Task: estimate the RPBE//r²SCAN+rVV10 result for the etch step (*O)3Si(OH) + HCl(g) → (*O)2SiCl(OH) + *OH (HCl breaking the Si-O back bond) on amorphous SiO2 carrying 2.1 O-bound trimethylsilyl groups and 2.1 OH on each square nanometer (scission of the 1.65 Å bond at the Si with starting Si-O bonds of 1.61, 1.61, 1.62 and 1.65 Å, in-plane cell area 1.45 nm²) (remark: not checked against measurements; one patch of a glass that a learned potential made; one site of one small amorphous model; the reference surface relaxed to a lower form).
Answer: adsorption energy before reaction (negative if bound) 0.31 eV, reaction energy (from the separated reactants to the product) 2.12 eV and reaction energy (from the separated reactants to the product, at the best site found) 0.17 eV

Task: estimate the DD-PBE0 result for oxygen vacancy in amorphous Ga–Zn–O (Ga:Zn = 5:1) (per-site values, averaged) (remark: a learned potential made the glass; not checked against measurements).
Answer: transition level below conduction band (+2/0) 1.04 eV, transition level below conduction band (+2/0, after any downhill hop at each charge) 0.96 eV and transition level below conduction band (+2/0, with both charges kept at one site) 1.22 eV

Task: estimate the harmonic transition-state theory on rev-vdW-DF2 result for the reaction AlCl* → Al* + Cl* on Al-terminated θ-CuAl2(001) (remark: this method missed its lab check on barriers).
Answer: log10 of the forward rate constant in s⁻¹ (200 °C) 10.9, log10 of the forward rate constant in s⁻¹ (300 °C) 11.1, log10 of the forward rate constant in s⁻¹ (400 °C) 11.3, log10 of the backward rate constant in s⁻¹ (300 °C, per site at unit coverages) 8.7 and log10 of the reaction probability per collision from the gas (300 °C) 0.0

Task: estimate the rev-vdW-DF2 result for Ru(CH3C(O)CC(CH3)O) adsorbed on Ru/Si-terminated CsCl-type RuSi(110).
Answer: shortest bond from adsorbate Ru to surface Si 2.30 Å, shortest bond from adsorbate Ru to surface Ru 2.67 Å, shortest bond from adsorbate C to surface Ru 2.13 Å, shortest bond from adsorbate O to surface Ru 2.12 Å, Ru-C bond length within the adsorbate 2.11 Å and longest C-C bond length within the adsorbate 1.50 Å

Q: What does RPBE give for S replacing Ru at the coincidence heterointerface of RuAl(110) and the Si-terminated (111) face of 3C-SiC (area per solute 1.64 nm², supercell with 13:20 surface cells, rotation angle 16.1°, in-plane strains in SiC of 0.8% and -1.3%) (remark: the same calculation in r2SCAN missed its lab check; an idealized interface, with no sites tried inside the SiC)?
A: The Rice-Wang change in the work of separation per solute atom (negative if embrittling) (solute on the RuAl fracture surface) is -1.39 eV.

Q: What does B2GP-PLYP-D3(BJ)//ωB97X-D3(BJ) give for the gas-phase ion-pair formation e⁻ + GaCl3(thf) → GaCl2(thf)⁺ + Cl⁻ + e⁻ (thf: tetrahydrofuran) (remark: not checked against measurements)?
A: The thermochemical threshold energy at 0 K is 7.23 eV.

Q: What does a collision-limit estimate on CCSD(T)//PBE0-D3(BJ) give for the gas-phase reaction IrCp(CO)2 → IrCp(CO) + CO (remark: not checked against measurements; a ground state's spin is unsure)?
A: The log10 of an upper bound on the high-pressure rate constant in s⁻¹ (200 °C) is -12.7, the log10 of an upper bound on the high-pressure rate constant in s⁻¹ (300 °C) is -7.2 and the log10 of an upper bound on the high-pressure rate constant in s⁻¹ (400 °C) is -3.4.

Q: What does ωB97M-V//ωB97X-D3(BJ) give for the dipolar dissociation (DD) channel e⁻ + BCl2(NCO) → Cl⁻ + [BCl(NCO)]⁺ + e⁻ (gas phase) (remark: not checked against measurements)?
A: The thermochemical threshold energy at 0 K is 8.37 eV.

Q: What does HSE06 on r²SCAN geometries give for an O atom (bonded to 1 In and 3 Zn; 3.64 Å from the defect) at interstitial H (charge +1; as a hydroxyl; nearest metals Zn at 2.3 Å, Ga at 2.4 Å, Ga at 2.7 Å, Zn at 2.8 Å and Zn at 3.2 Å) in a-In–Ga–Zn–O with cation ratio In:Ga:Zn = 1:1:4 (remark: such values missed their lab check; a learned potential made the glass; includes a lasting rearrangement of the glass)?
A: The quadrupole coupling C_Q of ¹⁷O is 2.17 MHz.

Task: estimate the RPBE//rev-vdW-DF2 result for N2O(a) → N2(a) + O(a) on the Co(0001) facet.
Answer: energy of the transition state relative to the gas-phase reactant 0.34 eV

Task: estimate the ωB97M-V/SMD//B3LYP-D4 with no outer waters result for the ligand substitution [Ru(H2O)6]³⁺ + C6H12NO4⁻ → [Ru(C6H12NO4)(H2O)2]²⁺ + 4 H2O in water (ligand, in any protonation state: bicinate) (remark: this method missed its lab check; the method's mean absolute error on like measurements is 8.1 log units).
Answer: log10 of the binding constant at 25 °C 32.4 and standard Gibbs energy of reaction at 25 °C -184.7 kJ/mol

Task: estimate the transition-state theory on optB88-vdW//r²SCAN+rVV10 result for the reaction SiMe2(NMe2)2 → C6H17N2Si* + H* (by C-H scission; SiMe2(NMe2)2 = bis(dimethylamino)dimethylsilane) on clean (0001) surface of ruthenium (at a gas pressure of 10 Pa, in a 1.01 nm² simulation cell) (remark: r2SCAN+rVV10 missed its lab check on sticking probabilities; assumes that the H is carried off).
Answer: log10 of the net rate per site in s⁻¹, ignoring competing reactions (150 °C) 4.3, log10 of the net rate per site in s⁻¹, ignoring competing reactions (250 °C) 4.3, log10 of the net rate per site in s⁻¹, ignoring competing reactions (350 °C) 4.2 and log10 of the net rate per site in s⁻¹, ignoring competing reactions (450 °C) 4.2

Q: What does ωB97M-V//r²SCAN+rVV10 with a CCSD(T) cluster correction give for the reaction Ge-H* + SiH3Me → Ge-SiH2Me* + H2 (SiH3Me = methylsilane) on H-terminated Si0.5Ge0.5(100)-(2×1) (one H per dimer atom) (in-plane cell area 1.22 nm²) (remark: r2SCAN+rVV10 missed its lab check on barriers; one random arrangement of the alloy)?
A: The transition-state energy (relative to the separated reactants) is 2.02 eV.

When Si (Fd-3m) is measured, the thermal conductivity is 1.5 W/(cm K) (diamond).
Q: What does PBEsol (partly with r²SCAN force constants) + Boltzmann transport (3- and 4-phonon and isotope scattering) give for diamond cubic Si (Fd-3m) (remark: only informally compared with measurements)?
A: The lattice thermal conductivity at 200 K is 237 W/(m K), the lattice thermal conductivity at 300 K is 131 W/(m K), the lattice thermal conductivity at 400 K is 90.0 W/(m K) and the lattice thermal conductivity at 600 K is 54.5 W/(m K).

Task: estimate the r²SCAN result for an O atom (bonded to 3 In and 1 Zn; 3.47 Å from the defect) at an O vacancy holding two H (charge +2; as one H on metal and a hydroxyl; the missing O was bonded to 2 In and 2 Zn; nearest metals In at 2.0 Å, Zn at 2.1 Å, In at 2.7 Å, Zn at 3.3 Å and Zn at 3.4 Å) in amorphous In-Zn-O with In:Zn = 2:1 (remark: such values missed their lab check; a learned potential made the glass).
Answer: quadrupole coupling C_Q of ¹⁷O -1.99 MHz and field-gradient asymmetry η 0.57

Task: estimate the RPBE//rev-vdW-DF2 result for Me-amd* + N2H4* → HMe-amd* + NH2NH* on the Rh(111) surface (HMe-amd: N,N'-dimethylacetamidine, Me-amd: N,N'-dimethylacetamidinate).
Answer: activation barrier from the separately adsorbed reactants 0.97 eV

Q: What does RPBE on r²SCAN+rVV10 geometries give for Cr adatom on a free-standing 1T-HfSe2 monolayer with a nearest-neighbour Se divacancy across the layer, one vacancy in the top and one in the bottom face (remark: the same calculation in r2SCAN+rVV10 missed its lab check; the empty opening is metastable)?
A: The binding energy (at its deepest site, against the free atom, positive if bound) is 2.21 eV, the energy relative to the free atom (at the transition state for passing through) is -1.04 eV, the energy relative to an adatom on the pristine sheet (at its deepest site) is -0.32 eV and the energy relative to an adatom on the pristine sheet (at the transition state for passing through) is 0.85 eV.

Q: What does RPBE on r²SCAN+rVV10 geometries give for one Al atom on free-standing graphene with a 21.8° tilt boundary of pentagons and heptagons (remark: not checked against measurements)?
A: The barrier to pass through the sheet from where it lands is 5.15 eV.

Q: What does HSE06-D3(BJ)//r²SCAN+rVV10 give for the reaction N-H* + SiMe3(NMe2) → N-SiMe3* + HNMe2 (SiMe3(NMe2) = (dimethylamino)trimethylsilane) on a-Si3N4 (F: 4.3 nm⁻², NH: 4.3 nm⁻²) (in-plane cell area 1.16 nm²) (remark: not checked against measurements; its edge-sharing tetrahedra may be unusually reactive; one patch of a glass that a learned potential made; the slab has a lower form)?
A: The reaction energy (from the separated reactants to the adsorbed products) is -1.14 eV, the reaction energy (from the separated reactants to the separated products) is -0.66 eV and the desorption energy of the gaseous product is 0.48 eV.

Q: What does LAK on r²SCAN geometries give for an H atom (neighbours In at 1.73 Å (which has 4 O); nearest O at 2.56 and 2.73 Å) at interstitial H (charge -1; as H on metal; nearest metals In at 1.7 Å, Zn at 2.8 Å, In at 3.1 Å, Ga at 3.2 Å and Ga at 3.2 Å) in a-In–Ga–Zn–O with cation ratio In:Ga:Zn = 3:2:1 (remark: such values missed their lab check, which had only other elements; a learned potential made the glass; usually not the lowest form at this charge)?
A: The quadrupole coupling C_Q of ²H is 0.063 MHz and the field-gradient asymmetry η is 0.02.

Task: estimate the r²SCAN result for the Σ3 (112)[1-10] symmetric tilt grain boundary in CsCl-type RhAl with interstitial O (solute concentration at the boundary of 1 atom/0.87 nm²) (remark: not checked against measurements).
Answer: Rice-Wang change in the work of separation per solute atom (negative if embrittling) (solute at its most stable site on either fracture surface) -1.62 eV, change in the work of separation per area (solute at its most stable site on either fracture surface) -0.30 J/m² and free-surface segregation energy from an interstitial site in bulk RhAl (negative if bound) (solute at its most stable site on either fracture surface) -3.35 eV

Task: estimate the RPBE + a Boltzmann size-effect model result for bct In (monocrystalline, zero surface specularity, mean over crystallographic orientations).
Answer: thin-film resistivity at 295 K (5 nm thick) 19.1 μΩ cm, thin-film resistivity at 295 K (10 nm thick) 15.2 μΩ cm, thin-film resistivity at 295 K (20 nm thick) 13.1 μΩ cm and thin-film resistivity at 295 K (50 nm thick) 12.0 μΩ cm

Task: estimate the r²SCAN result for an O atom (bonded to 2 Ga and 1 Zn; 3.90 Å from the defect) at interstitial H (charge -1; as H on metal; nearest metals Zn at 1.8 Å, In at 2.0 Å, Ga at 2.8 Å, Ga at 3.1 Å and In at 3.2 Å) in InGaZnO4 with an amorphous structure (remark: not checked against measurements; a learned potential made the glass; usually not the lowest form at this charge; without the cell's charged background, about 0.2 eV higher per unit of positive charge; with the core hole its sign may differ).
Answer: initial-state O 1s binding-energy shift (relative to its element's mean in the defect-free film) 0.13 eV and initial-state O 1s binding-energy shift (relative to the same atom without the defect) 0.28 eV

Q: What does transition-state theory on RPBE//r²SCAN+rVV10 give for the etch step (*Ge)2(*GeH)GeH + CF2(g) → (*Ge)(*GeH)GeH-CF2-*Ge (CF2 inserting into the Ge-Ge back bond) on Ge(100)-(2×1), with one H on each dimer atom (1.28 nm² cell) (remark: r2SCAN+rVV10 missed its lab check on barriers)?
A: The log10 of the rate of crossing the barrier in s⁻¹ (from the gas at 1 Torr, per free site, 25 °C) is -14.0, the log10 of the rate of crossing the barrier in s⁻¹ (from the gas at 1 Torr, per free site, 250 °C) is -7.6 and the log10 of the rate of crossing the barrier in s⁻¹ (from the gas at 1 Torr, per free site, 600 °C) is -4.0.